Calculated properties

C₆H₄F₄Br₂Bi₂ [#2] by rVV10 => CBM effective mass 1.33 mₑ
VAu₆Li [#123] by PBEsol+DMFT => largest long-lived d-shell local moment in the paramagnetic state 3.285 μ_B, largest equal-time local magnetic moment of any d shell 3.452 μ_B
Ge₃Si₂C [#8] by SCAN => electronic density of states near the Fermi level (within about 0.2 eV) 0.064 states/eV per atom
ordered Sn₀.₄₃₇₅Ge₀.₄₃₇₅Si₀.₁₂₅ [#156], (10-10)-plane biaxial strain: -1% by SOGGA => energy difference ΔE with respect to the unstrained lattice 2.263 meV/atom, average in-plane normal stress (+ tensile, − compressive) -1.261 GPa
MgSiO₃ post-perovskite [#63], (001) plane strained biaxially by -3%, remaining dimensions unchanged by HSE06 => mean NN distance 1.812 angstrom, shortest Si–neighbor distance in the first coordination shell 1.763 angstrom, maximum first-shell bond length around silicon 1.781 angstrom
ordered LaGe₀.₂₅Si₀.₇₅ [#25] by PBEsol => electronic density of states near the Fermi level (within about 0.2 eV) 0.899 states/eV per atom
Ba₂Pb₄TiO₈ [#139] by MACE-MPA-0 (machine-learned potential) => volume 19 Å^3/atom
MgSiN₂ [#8] by SevenNet-l3i5+D3(BJ) (machine-learned potential) => formation enthalpy -1.2 eV/atom
brookite TiO₂ [#61] by HSE06 => calculated Eg^dir 3.788 eV, median ħω of optical transitions 7.116 eV; vs measured: band gap = 3.0 eV (brookite)
NbTi2Si3C6 [P3m1] by r2SCAN => reflectance at 589 nm 36.71 %, n at 589 nm 3.871, optical constant k at λ = 589 nm 0.859, n at 193 nm 1.731, optical constant k at λ = 193 nm 1.769
Mo₄Re [#87] by TM => calculated band gap 0.0 eV
InGa3B3As7 [R3m] by PBEsol => formation enthalpy 0.1 eV/atom